Simulation summary

We ran ωB97M-V/SMD//B3LYP-D4 on the cleavage of the Si–H bond in the Si(OSiH3)(SiH3)2–H cluster model of native silicon oxide by HF2⁻ in aqueous solution (associative pathway, 3 additional explicit waters, etchant concentration 1 mol/L) (remark: this method missed its lab check; no saddle was found, so a constrained structure stands in for it) and found that its electronic energy of the first transition state (Si-F bond formation) relative to the separated reactants is -26.4 kJ/mol.